{"formula": "amorphous In-Zn oxide (In:Zn = 1:5)", "case": "Zn atom (with a share of the trapped electrons; neighbours O at 1.95 and 2.03 Å; H at 1.78 Å; nearest metal Zn at 2.42 Å; 1.78 Å from the defect) at an O vacancy holding one H (charge -1; as H on metal; the missing O was bonded to 4 Zn; nearest metals Zn at 1.8 Å, Zn at 1.9 Å, Zn at 2.2 Å, Zn at 2.8 Å and Zn at 3.4 Å)", "xc": "LAK on r2SCAN geometries", "remark": "such values missed their lab check; a learned potential made the glass; it may ionize in a larger cell; metals trap two of the electrons, and in HSE06 such forms are almost never as stable as charge +1", "⁶⁷Zn quadrupole coupling C_Q (eQV_zz/h) [MHz]": 31.9, "η_Q": 0.51}
{"formula": "the gas-phase dissociative electron attachment e⁻ + Ge(GeH3)Cl3 → Ge(GeH3)Cl2 + Cl⁻", "xc": "ωB97M-V//ωB97X-D3(BJ)", "remark": "not checked against measurements", "thermochemical onset at 0 K [eV]": 0.25}
{"formula": "gas-phase electron–TaI5 collision process yielding the TaI4⁺ fragment ion, a neutral I atom and 2 free electrons", "xc": "CCSD(T)//ωB97X-D3(BJ)", "remark": "not checked against measurements", "thermochemical onset at 0 K [eV]": 8.40}
{"formula": "reaction [Al(C6H4O2)(H2O)4]⁺(aq) ⇌ [Al(C6H4O2)(OH)(H2O)3](aq) + H⁺(aq)", "case": "ligand, in any protonation state: catecholate", "xc": "ωB97M-V/SMD//B3LYP-D4 with 12 explicit outer waters plus a DLPNO-CCSD(T) correction found without them", "remark": "the same calculation in ωB97M-V/SMD missed its lab check; the method's mean absolute error on like measurements is 1.9 log units", "ionisation constant pKa at 25 °C": 5.3}
{"formula": "beta-Si3N4", "case": "Ti_Si center, N↑ − N↓ equivalent to 1 μB at q = -1 and 2 μB at q = -2", "xc": "DD-r2SCAN", "remark": "such values missed their lab check", "emission bandwidth at 0 K for hole capture by a center of charge -2 [eV]": 0.55}
{"formula": "BCl3 on Si(100)-(2×1) with each dimer atom capped by a single H", "case": "adsorbed without dissociation, 0.85/nm²", "xc": "r2SCAN+rVV10", "q_ads (Bader, net) [e]": -0.02, "shift in the local vacuum level above the surface upon adsorption [eV]": 0.01}
{"formula": "amorphous In-Ga-Zn-O (In:Ga:Zn = 1:2:1)", "case": "In atom (neighbours O at 2.09, 2.11, 2.18, 2.21 and 2.23 Å; nearest metal Ga at 2.88 Å; 2.44 Å from the defect) at an O vacancy (charge +1; the missing O was bonded to 3 In and 1 Ga; nearest metals In at 2.4 Å, In at 2.4 Å, In at 2.6 Å, Ga at 2.9 Å and Zn at 3.1 Å)", "xc": "HSE06 on r2SCAN geometries", "remark": "a learned potential made the glass; it may ionize in a larger cell; this form is never the stable one in HSE06", "s-like net spin within the atom's PAW radius [electrons]": 0.020, "p-orbital spin population in the atom's PAW sphere [electrons]": 0.006, "n_d↑ − n_d↓ in the atom's PAW sphere [electrons]": 0.002}
{"formula": "gas-phase ion-pair formation e⁻ + acnac → CH3NCCHC(O)CH3⁺ + CH3⁻ + e⁻", "case": "parent molecule: the neutral radical of the 4-methylamino-3-penten-2-onato ligand", "xc": "CCSD(T)//ωB97X-D3(BJ)", "remark": "not checked against measurements", "thermochemical onset at 0 K [eV]": 9.63}
{"formula": "gas-phase reaction [CdCl2]2 → 2 CdCl2", "xc": "a collision-limit estimate on PBE0-D3(BJ)", "remark": "not checked against measurements", "log10 k_∞ (s⁻¹), upper bound, 200 °C": 6.5, "log10 k_∞ (s⁻¹), upper bound, 300 °C": 8.2, "log10 k_∞ (s⁻¹), upper bound, 400 °C": 9.4}
{"formula": "(Y, F)-codoped HfO2 in the antipolar Pbca structure (3.12% cation and 1.56% anion substitution, respectively)", "case": "zero stress, one Hf31YO63F special quasirandom structure (SQS)", "xc": "r2SCAN+rVV10", "ECN(F)": 3.0, "mean bond length around F [Å]": 2.207}
{"formula": "interstitial hydrogen near the interface of a pseudomorphic Si0.75Ge0.25 layer on Si(001)", "case": "Si0.75Ge0.25 side of interface 1, 1.3 Å in, coordinated by 2 Si when charged +1 and by 1 Si when charged -1", "xc": "hybrid DFT (HSE06)", "remark": "one site in one model; a metastable level; this method missed its lab check; includes rebonding", "vertical CTL from q = -1 to q = 0 with respect to the Si0.75Ge0.25 VBM [eV]": 0.11, "Franck-Condon shift in the final state of the -1 → 0 charge transition [eV]": 0.23, "configuration-coordinate difference ΔQ between the 0 and -1 charge states [amu^½ Å]": 6.2}
{"formula": "reaction dmap* → CH3N(CH3)CH2C(CH3)O* + H* on Ni/Si-terminated NiSi(111) precovered with 10.4 O per nm²", "case": "1.16 nm² cell, dmap: 1-dimethylamino-2-propoxide", "xc": "harmonic transition-state theory on rev-vdW-DF2", "remark": "this method missed its lab check on clean surfaces' barriers; the surface itself rearranges; the layer rearranges into a lower form than its reference; the layer has a lower arrangement that the search missed; the search may have missed a lower arrangement of the layer; may include a further rebuilding of the surface; may be too fast, as any rise to the separated fragments isn't counted", "log10(k_rev/s⁻¹) at 300 °C, per site at unit coverages": -1.2}